First-principles data

rev-vdW-DF2 predicts that CH₃C(CH₃)N on Al-terminated Ni₂Al₃(101̄1) has a net Bader charge of the adsorbate of -2.33 e, a change in work function due to adsorption of one adsorbate per 1.21 nm² of -0.20 eV and an ω_max of the adsorbate (harmonic) of 2988 cm^-1. DFT-HSE06 predicts that the N_O–Y_Hf complex in HfSiO₄ (hafnium orthosilicate) [I4₁/amd, #141] (charge 0, spin 1, about Cs symmetry, nucleus: N with 1 Si at 1.77 Å, 1 Hf at 2.23 Å and 1 Y at 2.68 Å, part of the defect and with the most spin) has a Np↑ − Np↓ in the atom's PAW sphere of 1.106 electrons. r2SCAN+rVV10 gives the removal of one surface atom as RuF4(g) on bare Ru(101̄0) following fluorine adsorption, 17.4 × 10¹⁴ cm⁻² F added (in-plane supercell area: 0.92 nm2) (remark: not checked against measurements; a rebuilt layer, which a real surface needn't reach; an upper bound; its electronic state is in doubt; r2SCAN+rVV10's magnetism here may be an artefact) an energy required for removal at the least strongly held site found, any ligands being taken from the surface of 1.23 eV. harmonic transition-state theory on rev-vdW-DF2 predicts that the reaction N2O* → N2* + O* on Mo(110) precovered with 10.7 CO per nm² (1.12 nm² cell) (remark: this method missed its lab check on clean surfaces' barriers; the layer rearranges into a higher form than its reference, and a lower one may exist) has a 300 °C reverse rate constant per site at unit coverages, log10(k/s⁻¹) of -11.4. ωB97M-V//r2SCAN+rVV10 predicts that the ligand transfer F* + TiCl4 → Cl* + TiFCl3, which hands Cl to the added Al atom (originally bonded to 5 F; already with 2 Cl in place of as many F) on α-AlF₃(011̄2) decorated with a single added AlF₃ unit (in-plane supercell area: 1.92 nm2) (remark: not checked against measurements; a state may be metastable) has a reaction energy from the separated reactants to the separated products, in the surface's lowest form found of 0.16 eV. DFT-HSE06 predicts that Fe interstitial migration in m-zirconium dioxide (path: the lowest for long-range travel along one line, charge +3) (remark: a change of spin could lower the barrier; a rival form or path lies close; not checked against measurements) has a ΔVm (> 0 if the migration barrier rises under compression) of 6.7 Å³. HSE06 on r2SCAN+rVV10 geometries predicts that wurtzite AlN with Zn on 16.7% of the cation sites and Si on 16.7% of the cation sites ((0001) film at +1% biaxial strain, one quasi-random Al32Zn8Si8N48 cell, lowest unconstrained path found for polarization reversal in 48 formula units) has a theoretical VBM–CBM gap (at the transition state) of 3.69 eV. DFT-HSE06 gives the Sc_Hf–Ta_Hf complex in ferroelectric orthorhombic hafnia (charge -1, spin 1/2, about C1 symmetry, nucleus: O with 1 Ta at 2.04 Å and 2 Hf at 2.11 to 2.14 Å, 2.04 Å from the atom with the most spin) (remark: the electron may be partly the host's own) a ¹⁷O A-tensor eigenvalue of smallest magnitude of -5.04 MHz, a principal component of A(¹⁷O) with the second-largest magnitude of 7.57 MHz, a ¹⁷O HFC principal value Aii (greatest in magnitude) of 8.70 MHz and an A_iso^core(¹⁷O) of 1.56 MHz. DFT-HSE06 predicts that the Ga_Zn–Li_Zn complex in InGaZnO₄ (IGZO) [P2/m, #10] (Ga and Zn ordered in rows, charge +1, spin 1/2, about C1 symmetry, nucleus: Ga with 5 O at 1.87 to 2.12 Å, 1.92 Å from the atom with the most spin) has a Voronoi atomic spin population ρ of -0.011 electrons, a local s-channel spin population (PAW-sphere projection) of -0.005 electrons and a Np↑ − Np↓ in the atom's PAW sphere of -0.010 electrons. HSE06 on r2SCAN geometries predicts that cleavage on the (111) plane of AlN (aluminum nitride) [F4̄3m, #216] (complementary Al- and N-terminated surfaces, initial interplanar distance 1.89 Å at the cleavage plane) (remark: not checked against measurements; may depend on the slab's thickness) has a relaxed work of separation W_sep in the 1×1 surface cell (both surfaces combined) of 7.68 J/m2. r2SCAN+rVV10 gives initially bare CoSi2(111), ending in a Si-Co-Si trilayer, after adsorbing 0.9 N per nm² (1.10 nm² cell) (remark: a rebuilt layer, which a real surface needn't reach; r2SCAN+rVV10's magnetism here may be an artefact) a q_Co from Bader analysis before modification, averaged over surface Co that will bond to 1 added N of -1.02 e, a post-modification mean Bader charge of surface Co bound to 1 added N of -0.18 e, a pre-modification average Co–Si back-bond distance (bonds that remain unbroken) at surface Co sites that bind 1 added N of 2.293 Å and a mean Co–Si back-bond length after modification, intact back bonds of surface Co bonded to 1 added N of 2.343 Å. LAK ΔSCF on r2SCAN geometries gives an In atom (neighbours O at 2.10, 2.12, 2.15 and 2.23 Å; H at 1.84 Å; nearest metal In at 3.17 Å; 1.84 Å from the defect) at an O vacancy holding two H (charge 0; as two H on metals; the missing O was bonded to 3 In and 1 Zn; nearest metals In at 2.2 Å, Zn at 2.2 Å, In at 2.3 Å, In at 2.5 Å and Ga at 3.2 Å) in amorphous In-Ga-Zn oxide (In:Ga:Zn = 4:1:1) (remark: not checked against measurements; a learned potential made the glass) a core-electron binding energy shift ΔCEBE of In 3d from the In mean in the defect-free film of 0.15 eV. HSE06 on r2SCAN geometries predicts that the 36 In atoms in amorphous In-Zn-O with In:Zn = 1:1 (defect-free, melt-quenched sample 5) (remark: such values missed their lab check, which had only other elements; a learned potential made the glass) has a site-averaged absolute value of C_Q for ¹¹⁵In (all In sites) of 188 MHz, a site-averaged magnitude of the ¹¹⁵In NMR quadrupolar coupling C_Q (16 sites with 5 O in the first coordination shell) of 211 MHz and a site-averaged magnitude of the ¹¹⁵In NMR quadrupolar coupling C_Q (19 sites with 6 O in the first coordination shell) of 167 MHz. DFT-HSE06 predicts that an N vacancy near the interface of amorphous Al2O3 on amorphous Si3N4 (4.1 Å into the amorphous Si3N4 from interface 2, at a site bonded to 2 Si) (remark: one site in one model) has a net spin moment, q = -1 of 0.00 μB and a d_min(Si–Si) across the vacancy, q = -1 of 2.55 Å. rev-vdW-DF2 predicts that Ni(CH₂CHCH₂)₂(ads) on (Ni,Si)-terminated NiSi(111) with N(CH₃)₂(ads) already present at 2.6 nm⁻² (periodic surface cell of 1.16 square nanometres) (remark: this method missed its lab check on clean surfaces; the layer rearranges into a higher form than its reference, and a lower one may exist) has an adsorption energy ΔE_ads (exothermic negative) of -1.61 eV. CCSD(T)//ωB97X-D3(BJ) gives the gas-phase dissociative electron attachment e⁻ + Si(nPr)(OMe)3 → Si(nPr)(OMe)2⁻ + OCH3 (remark: not checked against measurements) a 0 K thermochemical threshold energy of 4.09 eV. LAK on r2SCAN geometries gives O-doped AlAs (F-43m, 6.8×10²⁰ cm⁻³, 3.12% of As sites substituted) (neutral dopant in a 3m configuration, repeated periodically, cell clamped at the dopant-free r2SCAN lattice, SO coupling ignored) (remark: not checked against measurements) a theoretical average energy above Ev of the dopant-induced gap band in the majority-spin channel of 1.01 eV, a theoretical lower edge of the spin-up (majority) impurity band in the bandgap relative to EV of 0.82 eV, a theoretical in-gap impurity band (IB) upper edge for majority spin (VBM = 0) of 1.07 eV, a proportion of majority-spin in-gap impurity band states occupied by electrons of 100 %, a fraction of the majority-spin in-gap impurity band localized on O of 12 % and a total projected weight on O's neighbors of the in-gap impurity states in the majority spin channel of 37 %. LAK on r2SCAN geometries gives an H on metal at an O vacancy holding one H (charge +1) in amorphous In-Ga-O with In:Ga = 2:1 (remark: such values missed their lab check, which had only other elements; a learned potential made the glass; some sites aren't minima in HSE06; some sites include a lasting rearrangement of the glass) a mean abs(C_Q) for ²H over 24 sites of 0.055 MHz, a smallest absolute ²H quadrupole coupling constant C_Q among 24 sites of 0.030 MHz, a ²H C_Q magnitude (max. of 24 sites) of 0.083 MHz, a ²H C_Q magnitude std. dev. (1σ, 24 sites) of 0.017 MHz, a ²H quadrupole coupling constant magnitude C_Q averaged over the 5 sites where the ²H bonds to 2 In of 0.052 MHz and a magnitude of the ²H quadrupole coupling constant C_Q (e²qQ/h), mean of 4 sites bonded to 2 In and 1 Ga of 0.049 MHz. HSE06 on r2SCAN+rVV10 geometries gives antipolar orthorhombic (Pbca) ZrO2 with Lu on 6.25% of the cation sites and compensating vacancies on 1.56% of the O sites (clamped to the polar phase's (111) plane at 0% biaxial strain, in its own lowest orientation, one quasi-random Zr30Lu2O63 cell) (remark: not checked against measurements) a top of the occupied states relative to that of the polar orthorhombic Pca2_1 film, anion-aligned of -0.10 eV and a conduction band minimum relative to that of the polar Pca21 film (aligned at the anions) of -0.01 eV. PBE0-D3(BJ)//ωB97X-D3(BJ) gives the gas-phase reaction of IrH(CO)₃ with CH₃OH giving the oxidative-addition product IrH₂(CH₃O)(CO)₃ (remark: the same calculation in ωB97M-V missed its lab check on transition metals' reaction enthalpies) an enthalpy change from reactants to products at 298 K of 10.4 kJ mol⁻¹. ωB97M-V/SMD//B3LYP-D4 gives the intermediate in the aqueous cleavage of the Si-H bond of SiH(SiH3)2-H (a cluster model of silicon) by water (6 further explicit waters, in pure water, associative path; at this point: adduct) a bond order (Wiberg) of the Si–H linkage to the departing fragment of 0.65, an intrinsic atomic orbital partial charge on the central silicon atom of 0.42 e, an intrinsic atomic orbital (IAO) charge of the departing hydrogen of -0.30 e and a Si-O WBO (newly formed bond) of 0.38. TASK gives an interstitial H atom close to the interface of HfO₂/SiO₂ with Si₀.₇₅Ge₀.₂₅(001) pseudomorphically strained to Si (0.6 Å into the Si0.75Ge0.25 from interface 1, the upper (001) face of Si0.75Ge0.25 against SiO2, bonded to 2 Si at charge +1, bonded to 1 Si at charge -1) (remark: one site in one model; shallow levels aren't counted; its rebonding leaves an atom further out short of a bond) an equilibrium trap charge state with the Fermi level at Ev of Si₀.₇₅Ge₀.₂₅ of 1 e and a stable charge state at the CBM of Si₀.₇₅Ge₀.₂₅ of -1 e. ωB97M-V/SMD//B3LYP-D4 gives the first intermediate in the aqueous cleavage of the Si-O bond of Si(OH)3-OH by HF (4 further explicit waters, etchant at 1 mol/L, associative path; at this point: adduct) a bond order (Wiberg) of the Si–O linkage to the departing fragment of 0.52, an intrinsic atomic orbital partial charge on the central silicon atom of 1.92 e, an intrinsic atomic orbital (IAO) charge of the departing oxygen of -0.85 e and a Si-F WBO (newly formed bond) of 0.48. r2SCAN on r2SCAN+rVV10 geometries predicts that an F atom (bonded to 3 In of the surface) of reacted MoF6 (split into F5MoO (with O from the slab, on In) and F (on In)) on fluorinated bixbyite In₂O₃(111) with a bridging fluorine density of 3.4 × 10¹⁴ cm⁻² (surface coverage 0.56 nm⁻²) (remark: other products may be lower) has a ground-state partial charge on F from Bader analysis of -0.79 e, a F Bader charge (core-hole state, incl. hole charge) of -0.06 e and a screening electrons gained by the adsorbate with the core hole (Bader count, which overstates charge transfer) of 0.27.